Ni4RuTa (space group No. 216), neutral Ru antisite on the Ta site, 24-atom supercell, elemental reference states; GAM (remark: doubtful: it includes the strain energy of another functional's geometry); E_f 1.43 eV
ordered Hf0.25Zr0.25Ti0.5NbGe (space group No. 38); MACE-MPA-0 (machine-learned potential); highest Γ-point phonon frequency of the simulation cell 247.4 cm⁻¹; ΔE_mix vs. I4mm HfTiNb2Ge2 and I4mm ZrTiNb2Ge2 0.163 meV/atom
ZrBrCl (space group R3m); LDA; CBM effective mass 0.65 m_e
Fe3Al2Si3 (space group P-1), Ta substituting for Al (13-fold site), 1 in 8; r²SCAN (remark: doubtful); total spin moment ms of the cell 2 Bohr magnetons; max. atomic spin moment ms 1.048 Bohr magnetons
SbTe5 (space group No. 10), P replacing Sb, 1 in every 4 substituted; r²SCAN (remark: doubtful: the cells may differ in a second way, such as a distortion that only some of them made, so their differences needn't come from the stated change); lattice parameter a 5.732 angstrom; b-axis lattice constant 4.579 angstrom; c-axis lattice parameter 7.829 angstrom; average distance from the impurity site to the 6 nearest atoms 3.106 angstrom; per-atom volume change ΔV/V0 2.004 %
Ruddlesden-Popper barium orthostannate (space group No. 139), Na replacing Ba, 1 in every 10 substituted; HSE06 (remark: doubtful: it includes the strain energy of another functional's geometry); substitution energy E_sub 5.46 eV
Pt3CaB (space group No. 187), neutral Pt vacancy defect, 30-atom supercell, elemental reference states; GGA-PBEsol; E_f 2.44 eV
CdAl8Mn3Si (space group No. 8), intermediate pair; r²SCAN (remark: doubtful: the cells may be in different spin or electronic states, so their differences needn't come from the stated change); pairwise interaction energy ΔE_int (positive = repulsive) -1.409 eV
Nb3Mn8Ir (space group P3m1), neutral Nb vacancy (next to 1 Ir, 12 Mn and 3 Nb), 36-atom cell; optB86b-vdW; density of electronic states g(E) within roughly 0.4 eV on either side of the Fermi level 1.270 states/eV per atom
ordered GaP0.75Sb0.25(100) (space group No. 121), 11.2 Å thick; HSE06; EA 4.44 eV
Mo2W3Nb(110) (space group No. 74), 8.1 Å thick; rev-vdW-DF2; calculated electronic band gap 0.00 eV
SnW4S10 (space group No. 8); PET-OMat-S+D3(BJ) (machine-learned potential); mean atomic volume 18.6 Å3/atom
Ru3HfBa4O12 (space group No. 166); MACE-MPA-0 (machine-learned potential); bulk elastic modulus 109 GPa
CoUAs2(100) (space group No. 129), 7.8 Å thick; r²SCAN (remark: doubtful: it includes the strain energy of another functional's geometry); surface energy σ 1.18 J m⁻²
MoTi2Sb (space group No. 123), Zr replacing Ti, 1 in every 16 substituted; SevenNet-l3i5 (machine-learned potential); substitution energy E_sub 0.32 eV
Zn2SnSb2(100) (space group No. 108), 12.5 Å thick; r²SCAN; density of electronic states g(E) within roughly 0.2 eV on either side of the Fermi level 0.330 states/eV per atom
Na2FrSbS4(100) (space group No. 121), 3.7 Å thick; GGA-PBEsol; EA 3.41 eV
BaSr3S4 (space group P4/mmm), (110) surface, 12.2 Å film; r2SCAN+D3(BJ); surface energy σ 0.52 J m⁻²
Y2Pt2Bi (space group P4/mbm), (100) surface, 3.9 Å film; HSE06; density of electronic states g(E) within roughly 0.2 eV on either side of the Fermi level 0.180 states/eV per atom
AgScP2Se6 (space group No. 163), 2D form, 1 monolayer; r2SCAN+D3(BJ)-ATM; E_vac − E_VBM 5.93 eV
HfZrSn (space group P-62m); HSE06 (remark: doubtful: it includes the strain energy of another functional's geometry); E_f -0.51 eV atom⁻¹
Heusler AlCu2Ti, Cd replacing Al, 1 in every 8 substituted; r2SCAN+SOC; substitution energy E_sub 0.96 eV
V2NiCu (space group P4/mmm); HSE06 (remark: doubtful: it includes the strain energy of another functional's geometry); E_f 0.04 eV atom⁻¹
Al2Cu3Y (space group No. 63), Lu replacing Y, 1 in every 4 substituted; vdW-DF2 (remark: doubtful: it includes the strain energy of another functional's geometry); substitution energy E_sub 0.38 eV
Al3B2As5 (space group Imm2), (100) surface, 7.4 Å film; PET-OMat-S+D3(BJ) (machine-learned potential); surface energy σ 0.97 J m⁻²
AlNiSc (space group No. 157); MVS; density of electronic states g(E) within roughly 0.4 eV on either side of the Fermi level 0.671 states/eV per atom
nickel diantimonide (space group No. 205), neutral Sb vacancy defect, 24-atom host supercell; r²SCAN; density of electronic states g(E) within roughly 0.4 eV on either side of the Fermi level 0.415 states/eV per atom
ZnNi4Sc (space group No. 216); HSE06; density of electronic states g(E) within roughly 0.4 eV on either side of the Fermi level 0.415 states/eV per atom
BiInS3 (space group Pnma); HSE06; mean atomic volume 24.7 Å3/atom
In3TiMg2S8 (space group No. 166); HSEsol (remark: doubtful); calculated max. energy gap near EF 1.704 eV
copper(II) tantalate (space group No. 71), Sn replacing Ta, 1 in every 8 substituted; PBEsol+DMFT; largest long-lived d-shell local moment in the paramagnetic state 0.823 Bohr magnetons; maximum instantaneous local moment of a d shell 0.929 Bohr magnetons
YCaSrO3 (space group No. 12); r²SCAN; density of electronic states g(E) within roughly 0.4 eV on either side of the Fermi level 0.199 states/eV per atom; ΔE_mix vs. P-3m1 Ca2YO3 and P-3m1 Sr2YO3 24.91 meV/atom